{"formula": "bare NiSi (010) substrate (Pnma axes, b < a, c)", "case": "S atom (bonded to 2 Si and Ni of the surface) of adsorbed atomic S, coverage 0.89 per nm²", "xc": "r2SCAN+rVV10", "remark": "the thin slab distorts; the surface is metastable, as it has a lower form; a bond of the surface opens", "shortest S–Si_surf bond distance [Å]": 2.21, "max. S-Si bond length (adsorbate-substrate) [Å]": 2.24, "bond length between adsorbate S and surface Ni [Å]": 2.35, "perpendicular height above the outermost heavy atom of the adsorbate-free substrate [Å]": 1.4}
{"formula": "bare Si(100), with buckled dimers (p(2×2))", "case": "S atom (bonded to 2 Si of the surface) of adsorbed atomic S, coverage 0.85 per nm²", "xc": "r2SCAN+rVV10", "shortest S–Si_surf bond distance [Å]": 2.15, "max. S-Si bond length (adsorbate-substrate) [Å]": 2.19, "perpendicular height above the outermost heavy atom of the adsorbate-free substrate [Å]": 1.4}